First-principles data

We ran phonons alone in r2SCAN, at 300 K on cubic Laves phase LaAl₂ and found that its electron MFP at room temperature from r²SCAN is 3.9 nm.